Calculated properties

r²SCAN+U predicts that monoclinic AgCoF₅ (space group No. 12) has a distance to the convex hull of 8 meV per atom and a calculated density of 4.39 g/cc.